First-principles data

When the etch step (*O)SiF3 + HBr(g) → *OH + SiBrF3(g) (HBr breaking the last Si-O back bond; once the site has reacted with 2 HF) on OH-terminated SiO2(101) (α-cristobalite, single silanols, 4.9 OH nm⁻²) (1.63 nm² cell) is calculated with r2SCAN+rVV10 (remark: the saddle covers only a later part of the step), the zero-point correction to the activation barrier (from the adsorbed state) is 0.02 eV.